Computed values

cubic Mg3Y3C (space group Fd-3m) | r²SCAN | 4d orbital population per Y atom (occupied states): 2.2 | occupied Y 4d band center relative to the Fermi level: -1.40 eV | 2p orbital population per C atom (occupied states): 3.4 | occupied C 2p band center relative to the Fermi level: -1.82 eV
tetragonal ULaBa2O6 (space group I4/m) | r2SCAN+U | 5p orbital population per Ba atom (occupied states): 5.9 | barycentre of the filled part of the Ba 5p band referenced to the valence band edge Ev: -12.42 eV | 5d orbital population per La atom (occupied states): 1.2 | barycentre of the filled part of the La 5d band referenced to the valence band edge Ev: -3.39 eV | 4f orbital population per La atom (occupied states): 0.3 | barycentre of the filled part of the La 4f band referenced to the valence band edge Ev: -2.42 eV